Computed values

## BaPt2Al2 in Cmme, Sn substituting for Al (4-fold site), 1 in 12
r2SCAN meta-GGA results
substitution energy: 0.31 eV

## Ti4Ni4Ge3Si5 in Pm, Co substituting for Ni (site 1 of 4), 1 in 8
HSE06 hybrid DFT results
substitution energy: 0.68 eV

## RuIrCuAl in P4mm, substitutional Pd impurity at the Cu site, 1 out of 8
r2SCAN+SOC results
substitution energy: -0.36 eV

## BaLaTe2 in R-3m, P substituting for Te, 1 in 14
vdW-DF results
substitution energy: 0.01 eV

## MgCd5S2Te4 in P3m1, substitutional P impurity at the Te site (site 3 of 4), 1 out of 12
BEEF-vdW results
remark: doubtful: it includes the strain energy of another functional's geometry
substitution energy: 1.38 eV

## Zn2SiO4 in I-42d, Pb substituting for Zn, 1 in 8
PET-OMat-S (machine-learned potential) results
substitution energy: 1.47 eV

## Pd2Sn in Pnma, substitutional Al impurity at the Sn site, 1 out of 8
r2SCAN+D3(BJ)+SOC results
remark: doubtful: it includes the strain energy of another functional's geometry
substitution energy: -0.80 eV

## CrIr3 in Pm-3m, Nb substituting for Cr, 1 in 8
BEEF-vdW results
remark: doubtful: it includes the strain energy of another functional's geometry
substitution energy: -1.21 eV

## Zr2TiMoC4 in R3m, Ge substituting for C (next to 3 Mo and 3 Zr), 1 in 16
OFR2 results
remark: doubtful: it includes the strain energy of another functional's geometry
substitution energy: 1.90 eV

## CuBS2 in I-42d, Au substituting for Cu, 1 in 8
r2SCAN meta-GGA results
substitution energy: 1.55 eV

## CaCo2Si2N in I4/mmm, substitutional P impurity at the N site, 1 out of 5
DFT-LDA results
remark: doubtful: it includes the strain energy of another functional's geometry
substitution energy: 2.97 eV

## Zr2NiGe2 in C2/m, substitutional Pd impurity at the Ni site, 1 out of 6
MACE-MPA-0 (machine-learned potential) results
substitution energy: 0.00 eV

## 1T-VSe2 in P-3m1, substitutional Ge impurity at the Se site, 1 out of 18
rVV10 results
substitution energy: 1.53 eV

## ScZn2 in P-62m, substitutional W impurity at the Sc site, 1 out of 9
HSE06 hybrid DFT results
substitution energy: 2.80 eV

## Hf2TiNbSi8 in C222, substitutional Ta impurity at the Hf site, 1 out of 8
DFT (PBEsol) results
substitution energy: 0.06 eV

## Ag3AsS4 in Pmn21, substitutional W impurity at the Ag site (site 2 of 2), 1 out of 12
HSE06 hybrid DFT results
substitution energy: 0.43 eV

## CaMgIn in I4/mmm, substitutional Zn impurity at the Mg site, 1 out of 10
HSE06 hybrid DFT results
substitution energy: 0.21 eV

## Pd2Al in Pnma, substitutional Sb impurity at the Pd site (site 2 of 2), 1 out of 16
r2SCAN meta-GGA results
substitution energy: 1.54 eV

## ordered InP0.5Sb0.5 in Pm, substitutional Pb impurity at the In site (site 4 of 6), 1 out of 12
HSE06 hybrid DFT results
substitution energy: 1.40 eV

## CuO in P42/mmc, substitutional Ga impurity at the Cu site, 1 out of 16
DFT (PBEsol) results
substitution energy: -1.53 eV

## ordered Ta0.9375Nb0.0625 in Cmmm, substitutional Ti impurity at the Ta site (site 2 of 7), 1 out of 45
DFT (PBEsol) results
substitution energy: 0.13 eV

## GeSi2O6 in C2/c, substitutional Ga impurity at the Ge site, 1 out of 4
OFR2 results
remark: doubtful: it includes the strain energy of another functional's geometry
substitution energy: 1.93 eV

## Cs2SnCl2At2 in I4/mmm, Br substituting for Cl, 1 in 10
DFT (PBEsol) results
substitution energy: 0.27 eV

## TiMnPtAl in F-43m, substitutional Sc impurity at the Ti site, 1 out of 8
AM05 results
remark: doubtful: it includes the strain energy of another functional's geometry
substitution energy: 0.66 eV

## K2OsO2Cl4 in I4/mmm, Te substituting for Cl, 1 in 16
DFT (PBEsol) results
substitution energy: 2.44 eV

## FeNiAu2 in P4mm, Co substituting for Ni, 1 in 8
DFT (PBEsol) results
substitution energy: 0.13 eV

## BaTeS3 in Pnma, substitutional Pb impurity at the Ba site, 1 out of 8
r2SCAN meta-GGA results
substitution energy: 4.35 eV

## rhombohedral BaTiO3, substitutional Ge impurity at the O site, 1 out of 21
HSE06 hybrid DFT results
substitution energy: 9.58 eV

## open-framework Si (Si24), substitutional vanadium atom (site 2 of 3), 1 out of 36
DFT (PBEsol) results
substitution energy: 2.97 eV

## SnTe2 in P63mc, Al substituting for Sn, 1 in 8
MACE-MPA-0 (machine-learned potential) results
remark: doubtful: it includes the strain energy of another functional's geometry
substitution energy: -0.38 eV

## D022 TiAl3 in I4/mmm, Ag substituting for Ti, 1 in 16
r2SCAN meta-GGA results
substitution energy: 2.17 eV

## Y2Ir4CuP3 in P-4m2, substitutional S impurity at the P site (4-fold site), 1 out of 12
DFT (PBEsol) results
substitution energy: 0.93 eV